DFT results

We ran PBEsol+SOC on PbCl2-type europium(II) chloride and found that its magnetic moment per atom is 2.3 μ_B/atom.